DFT results

TlCu7O4 (space group C2/m) by PBEsol -> average of the 2 shortest interatomic distances from the Tl site 2.668 Å